According to r2SCAN meta-GGA, Na2Al2Si3O10·2H2O in Fdd2 has a wavenumber of the most intense Raman band of 3467 cm⁻¹, an area fraction of the most intense Raman line in per cent of 15, a scattering efficiency of the strongest Raman line of 14 ×10⁻⁹ per cm per sr, a total Raman scattering efficiency S of 90 ×10⁻⁹ per cm per sr and a mean ε$_{∞}$ of 2.20.